Simulation summary

Calculations on neutral interstitial P (P_i) in In3 P2 Sb1 (#156) (calculated in a cell of 48 atoms) with vdW-DF2 (remark: doubtful: the moment doesn't fit the electron count, so bands are partly filled on this k-mesh) yield a net spin magnetic moment per cell of 0.555 μ_B and a largest local spin magnetic moment μ_spin of 0.155 μ_B.

Calculations on Cr substituting for Ni in Ni2GeO4 (Fd-3m) (1 in 8) with DFT (r2SCAN) (remark: doubtful: the moment doesn't fit the electron count, so bands are partly filled on this k-mesh) yield a net spin magnetic moment per cell of 16.44 μ_B and a largest local spin magnetic moment μ_spin of 2.701 μ_B.

With r²SCAN+D3(BJ), we obtain for F substituting for O (site 4 of 4) in monazite-type CaSeO4 (P21/c) (1 in 16) a net spin magnetic moment per cell of 1 μ_B and a largest local spin magnetic moment μ_spin of 0.257 μ_B.

With mTASK, we obtain for P at the S position (PS) (site 3 of 5) in Cd3 Mg3 S5 Te1 (#8) (sublattice concentration 1/15) (remark: doubtful) a net spin magnetic moment per cell of 0.015 μ_B and a largest local spin magnetic moment μ_spin of 0.143 μ_B.

With DFT (r2SCAN), we obtain for a neutral Al vacancy in a sheet of CoAlCl6 (32-atom cell) (remark: doubtful: the run may have ended in a false, metastable or unconverged electronic or spin state) a net spin magnetic moment per cell of 7 μ_B and a largest local spin magnetic moment μ_spin of 2.897 μ_B.

Calculations on a neutral Cs vacancy (VCs) in Cs1 Na2 Sb1 Se4 (#121) (calculated in a cell of 32 atoms) with TASK (remark: doubtful: the moment doesn't fit the electron count, so bands are partly filled on this k-mesh) yield a net spin magnetic moment per cell of 0.838 μ_B and a largest local spin magnetic moment μ_spin of 0.078 μ_B.

With r²SCAN+D3(BJ), we obtain for a neutral P vacancy (site 6 of 8) in In3Al5P8 (R3m) (48-atom cell) a net spin magnetic moment per cell of 1 μ_B and a largest local spin magnetic moment μ_spin of 0.127 μ_B.

Calculations on Bi at the Ca position (BiCa) in Al1 Ca1 Li1 N2 (#14) (sublattice concentration 1/8) with DFT (PBEsol) yield a net spin magnetic moment per cell of 1 μ_B and a largest local spin magnetic moment μ_spin of 0.114 μ_B.

Calculations on Re at the In position (ReIn) in perovskite lanthanum indate (dopant: Re, 25%) with WC yield a net spin magnetic moment per cell of 2 μ_B and a largest local spin magnetic moment μ_spin of 1.429 μ_B.

With DFT (PBEsol), we obtain for Br at the Se position (BrSe) (site 3 of 3) in wurtzite-stannite copper cadmium germanium selenide (sublattice concentration 1/16) (remark: doubtful: the moment doesn't fit the electron count, so bands are partly filled on this k-mesh) a net spin magnetic moment per cell of 0.777 μ_B and a largest local spin magnetic moment μ_spin of 0.131 μ_B.

Calculations on P at the S position (PS) (next to 3 Cd and 1 Hg) in Cd3 Hg2 S7 Zn2 (#160) (dopant: P, 3.57%) with DFT (PBEsol) (remark: doubtful: the moment doesn't fit the electron count, so bands are partly filled on this k-mesh) yield a net spin magnetic moment per cell of 0.556 μ_B and a largest local spin magnetic moment μ_spin of 0.130 μ_B.

Calculations on a neutral Cs vacancy in Cs2AuBi (Cmcm) (32-atom cell) with r²SCAN+D3(BJ)-ATM yield a net spin magnetic moment per cell of 0.970 μ_B and a largest local spin magnetic moment μ_spin of 0.077 μ_B.

Calculations on Ca at the Na position (CaNa) in Bi2 La1 Li2 Na1 (#12) (sublattice concentration 1/4) with optB88-vdW (remark: doubtful) yield a net spin magnetic moment per cell of 0.000 μ_B and a largest local spin magnetic moment μ_spin of 0.000 μ_B.

Calculations on a neutral P vacancy in LiCdPSe4 (I-4) (35-atom cell) with DFT (PBEsol) yield a net spin magnetic moment per cell of 1 μ_B and a largest local spin magnetic moment μ_spin of 0.206 μ_B.

Calculations on Zn at the Li position (ZnLi) in H3 Li1 Mg1 (#148) (sublattice concentration 1/8) with DFT (r2SCAN) (remark: doubtful: the moment doesn't fit the electron count, so bands are partly filled on this k-mesh) yield a net spin magnetic moment per cell of 0.850 μ_B and a largest local spin magnetic moment μ_spin of 0.228 μ_B.

With DFT (r2SCAN), we obtain for a neutral F vacancy (VF) (site 2 of 6) in Cs1 F6 Ga1 Sn1 (#1) (calculated in a cell of 27 atoms) a net spin magnetic moment per cell of 1 μ_B.